First-principles data

We ran DFT-PBE on the (10-10) surface plane of titanium zirconium nitride (TiZr2N3) [P-3m1, trigonal] (slab thickness = 11.0 Å) and found that its density of states within about 0.2 eV of the Fermi energy is 0.388 states/eV per atom.
When the (101) surface plane of cupric oxide [P4_2/mmc, tetragonal] (slab thickness = 5.0 Å) is calculated with rev-vdW-DF2, the density of states within about 0.2 eV of the Fermi energy is 0.596 states/eV per atom.
When the (100) surface plane of GeNbNi2 [Pmmn, orthorhombic] (slab thickness = 4.0 Å) is calculated with DFT-PBEsol, the density of states within about 0.2 eV of the Fermi energy is 1.107 states/eV per atom.
When a sheet of α-AuSe [C2/m] (1 layer) is calculated with PBE+D3(BJ), the density of states within about 0.2 eV of the Fermi energy is 0.160 states/eV per atom.